Mg5Be7As8 (#12); HSE06; theoretical bandgap energy 1.02 eV
Cs2NaOsO6 (#1); r2SCAN; volume per atom 17.6 Å³/atom
ScCr2Zn (Pmma); r2SCAN; density 5.62 g cm⁻³; energy relative to the most stable decomposition products 106 meV/atom; cohesive energy 3.22 eV atom⁻¹; DOS at E_F 0.50 per eV per atom
Rh2Sn6Ge (P-3m1), no spin; r2SCAN; volume per atom 24.1 Å³/atom
Cd3Sn (#221); r2SCAN; volume per atom 23.4 Å³/atom
CaMn2GeN4 (#63); r2SCAN; formation energy -0.51 eV atom⁻¹
LiCuMg5NiO8 (#71); r2SCAN+U; modulus of elasticity in shear 120 GPa; tensile modulus 290 GPa
Cr(BF4)F2 (P-1); r2SCAN+U; net magnetic moment μ 0.00 μ_B/atom
Nb3Mn3ZnGeSi (P-6), (11-21) surface; r2SCAN; γ_surf 1.97 J/m^2
LaNbSe4 (#2); r2SCAN+rVV10; formation energy -1.46 eV atom⁻¹
BaMgTe2 (111) (#62); r2SCAN+rVV10; γ_surf 0.58 J/m^2
LiMnO2 (I41/a); r2SCAN+U; theoretical bandgap energy 1.43 eV
Sr5CaRu3H18 (#44); r2SCAN; ΔE for H2 release 2.08 eV per molecule; first-step weight loss due to H2 release 1.89 %
MgNb (#12), non-spin-polarized; r2SCAN; formation energy 0.02 eV atom⁻¹
Li4Ca18Ni5Pd9N9 (#47); r2SCAN; volume per atom 17.8 Å³/atom
Sc3Co4Pd2In3 (01-14) (#164); r2SCAN; WF 4.16 eV